- AuGa (Pnma), (001) surface plane, 12.9 Å thick: DFT-PBE (remark: doubtful) density of states within about 0.2 eV of the Fermi level 0.318 states/eV per atom
- RuCuAl₄ (R3̄m), (112̄0) surface plane, 6.1 Å thick: DFT-PBEsol density of states within about 0.2 eV of the Fermi level 0.634 states/eV per atom
- CoSi, film with its surfaces parallel to the (001) planes, ~9 Å thick, outermost Co replaced by Fe: DFT-PBEsol density of states within about 0.2 eV of the Fermi level 0.708 states/eV per atom, spin polarisation near the Fermi level -16.27 %, largest spin moment on one atom 0.787 μB
- anti-CdI2-type Ti₂O (P3̄m1), (101̄0) surface plane, 12.8 Å thick: DFT-PBE density of states within about 0.2 eV of the Fermi level 1.034 states/eV per atom
- B2 CoAl (Pm-3m), (110) surface, 10.1 Å film: RPBE density of states within about 0.2 eV of the Fermi level 0.588 states/eV per atom
- Cu (Fm-3m), (110) surface, 10.1 Å film: DFT-PBE density of states within about 0.2 eV of the Fermi level 0.306 states/eV per atom
- PbTl₂GeTe₂ (R3m), atomically thin sheet, 2L: DFT (LDA) density of states within about 0.2 eV of the Fermi level 0.085 states/eV per atom
- AlNbN₂ (R3̄m), (112̄0) surface plane, 4.3 Å thick: DFT-PBEsol density of states within about 0.2 eV of the Fermi level 0.360 states/eV per atom
- Fe₃Pd (Cmmm), (010) surface plane, 4.2 Å thick: DFT-PBE density of states within about 0.2 eV of the Fermi level 0.889 states/eV per atom, spin polarisation near the Fermi level -59.76 %, largest spin moment on one atom 2.831 μB
- AuO₂, film with its surfaces parallel to the (001) planes, ~7 Å thick: PBE+D3(BJ) density of states within about 0.2 eV of the Fermi level 1.080 states/eV per atom
- KHg₂ (Imma), (110) surface plane, 10.8 Å thick: r²SCAN+D3(BJ) (remark: doubtful) density of states within about 0.2 eV of the Fermi level 0.475 states/eV per atom
- Nb₃CN₂ (P6̄m2), (112̄0) surface plane, 6.0 Å thick: r²SCAN+D3(BJ) density of states within about 0.2 eV of the Fermi level 0.564 states/eV per atom